C20H13ClS in P-1
functional: r2SCAN+rVV10 shifted to the HSE06 gap
calculated offset of the absorption onset above the band gap: 0.10 eV
absorption threshold for vertical transitions at α = 10 μm⁻¹: 2.55 eV
direct absorption coefficient at 589 nm: 0.00 per μm
ideal PCE at 0.5 μm absorber thickness (direct transitions only): 12.2 %

AgCuP2S6 in C2/c
functional: r2SCAN shifted to the HSE06 gap
calculated offset of the absorption onset above the band gap: 0.05 eV
absorption threshold for vertical transitions at α = 10 μm⁻¹: 2.97 eV
direct absorption coefficient at 589 nm: 0.00 per μm
ideal PCE at 0.5 μm absorber thickness (direct transitions only): 8.5 %

Na3LaPu2Te6 in C2/m
functional: r2SCAN+rVV10 shifted to the HSE06 gap
calculated offset of the absorption onset above the band gap: 0.69 eV
absorption threshold for vertical transitions at α = 10 μm⁻¹: 3.08 eV
direct absorption coefficient at 589 nm: 0.44 per μm
ideal PCE at 0.5 μm absorber thickness (direct transitions only): 12.6 %

BaAuPuTe3 in Cmcm
functional: r2SCAN+rVV10 shifted to the HSE06 gap
calculated offset of the absorption onset above the band gap: 0.56 eV
absorption threshold for vertical transitions at α = 10 μm⁻¹: 1.97 eV
direct absorption coefficient at 589 nm: 10 per μm
ideal PCE at 0.5 μm absorber thickness (direct transitions only): 18.7 %